optB88-vdW//rev-vdW-DF2 predicts that the deposition reaction W(CO)6 + 6 CH3OH → W + 12 HCHO (solid W, all other species gaseous) (remark: this method missed its lab check, putting depositions too far uphill) has a reaction energy from total electronic energies of 9.43 eV, a Gibbs free energy change at 200 °C for gaseous reactants and products each at 1 bar of 5.12 eV, a Gibbs free energy change at 300 °C for gaseous reactants and products each at 1 bar of 4.41 eV and a Gibbs free energy change at 400 °C for gaseous reactants and products each at 1 bar of 3.71 eV.